We ran hybrid DFT (HSE06) on a $\mathrm{Cr_{In}}$ center in bixbyite In$_2$O$_3$ (charge +2, spin 1/2, on the In site with 6 O at a mean 2.19 Å, about C2 symmetry, nucleus: In with 5 O at 2.14 to 2.17 Å, 3.47 Å from the atom with the most spin, mean of 2 alike) (remark: the isotropic part lacks core polarization) and found that its A$_{iso}$(¹¹⁵In) is 39.1 MHz and its axial component of the ¹¹⁵In hyperfine tensor, (A∥ − a$_{iso}$)/2 is 1.21 MHz.